SiO2 on Si(001) under 1.5% biaxial tension, Si dangling bond (backed by three Si, a model of the Pb1 centre) near the interface, 1.1 Å into the Si from interface 1 / TASK (remark: one site in one model; shallow levels aren't counted) / charge state of lowest formation energy over the whole Si band gap: 0.00 e